| crystal | space group | system | theory | remark | result | experiment |
|---|---|---|---|---|---|---|
| cobalt platinum nickel silicide CoPtNi2Si4 | P21/m | - | SevenNet-0 (machine-learned potential) | - | lowest zone-centre optic mode frequency (negative when imaginary) 53.00 cm-1 | - |
| Ge2PBr | - | sheet | r2SCAN | - | electron affinity (EA) 4.31 eV | - |
| scandium indium gallium oxide ScInGa2O6 | R3 | - | HSE06 | - | theoretical Eg (direct) 4.228 eV | - |
| ordered Sn0.5Ge0.5N | I-42d | at 9 GPa | optB88-vdW | - | mean atomic volume 14.0 Å³/atom | - |
| 4H-Ge | - | +0.75% biaxial strain in the (0001) plane | GFN1-xTB (tight binding) | without LO-TO splitting | highest Γ-point phonon frequency 223 cm-1 | unstrained Ge (diamond, Fd-3m): highest zone-centre phonon = 300.7 cm⁻¹ (single crystal, 298 K, Raman scattering) |
| ordered AlP0.5Sb0.5 | R3m | -1.5% biaxial strain in the (10-10) plane | HSE06 | - | theoretical Eg (direct) 1.038 eV | - |
| ZrHf2CN2 | I4/mmm | -0.8% biaxial strain in the (001) plane | PBE | - | mean atomic volume 12.0 Å³/atom | - |
| EuZnSi | Immm | - | PBEsol | - | unit-cell parameter a 4.180 Å; unit cell dimension b 7.289 Å; unit-cell parameter c 8.093 Å; crystallographic density Dx 6.612 g cm⁻³; nearest-neighbor distance averaged over all atoms 2.646 Å; minimum first-shell distance around Eu 3.148 Å | - |